- cubic BiIrTi6 in Pm-3, at 3 GPa: GGA-PBEsol electronic DOS in a window of about ±0.2 eV centered on the Fermi energy 1.109 states/eV per atom
- Fe6CoAl in P4/mmm: WC magnetization M 1.9 μB/atom
- SrCaP4O8 in Cm: r2SCAN+D3(BJ) heat of formation -2.2 eV per atom
- monoclinic Ti3Sr2O8 in C2/m: ωB97X onset of the high-absorption region (α ≥ 10/μm) 9.751 eV, reflectivity R(λ = 589 nm) 7.474 %, n at 589 nm 1.752, k at 589 nm 0.000, n at 193 nm 1.891, k at 193 nm 0.000
- B2 GaRu in Pm-3m, +1.5% biaxial strain in the (001) plane: TM calculated electronic band gap 0.0 eV
- orthorhombic Al2YN3 in Amm2: HSE calculated lowest direct band-gap energy E_dir 2.327 eV
- Ti6AuIn in Pm-3, at 1.5 GPa: PBEsol+DMFT calculated electronic band gap 0.0 eV
- chalcopyrite ZnGeAs2 in I-42d, +0.8% uniaxial strain along [100]: r2SCAN0 calculated electronic band gap 1.8 eV; vs experimental value: unstrained ZnGeAs2 (chalcopyrite, I-42d): band gap = 1.15 eV (300 K)
- normal spinel magnesium orthostannate: rigid-ion Morse (force field) mean atomic volume 12 Å^3/atom
- tetragonal Li5PTe in P4/mmm: r²SCAN reciprocal of the direction-averaged inverse hole effective mass 0.513 m0
- Sr3Mg4La in P4/mmm: rMS-RPBEl electronic DOS in a window of about ±0.2 eV centered on the Fermi energy 0.964 states/eV per atom
- monoclinic Zn2GeAs3 in Cm: r²SCAN average nearest-neighbor distance at the 4-coordinate Ge site 2.431 Å
- ScTiCu4In2 in P4/mmm, P4/mmm order with 67% unlike pairs: optPBE-vdW electronic DOS in a window of about ±0.4 eV centered on the Fermi energy 0.796 states/eV per atom
- Y2PbSi in Amm2: GGA-PBEsol heat of formation -0.7 eV per atom
- monoclinic ordered Li3Sr2Ta0.5Nb0.5N4 in C2: rev-vdW-DF2 (remark: doubtful: it includes the strain energy of another functional's geometry) heat of formation -1.0 eV per atom
- tetragonal Cu2AgPS4 in I-42m: N12 mean atomic volume 18 Å^3/atom